DFT results

- SrSnF₆ in Fm-3m, no. 225, (001)-oriented surface, 13.1 Å film: HSE06 specific surface energy 0.29 J/m2
- Mg₃Y₄Ru₂ in P2/m, no. 10, (110)-oriented surface, 13.6 Å film: HSE06 (remark: doubtful: it includes the strain energy of another functional's geometry) specific surface energy 1.18 J/m2
- Rb2PdF3Cl in Amm2, (110) surface, 5.3 Å film: r2SCAN specific surface energy 0.28 J/m2
- MgHgSe2 in Cm, (010) surface, 10.7 Å film: PET-MAD-S 1.6 (machine-learned potential) specific surface energy 0.37 J/m2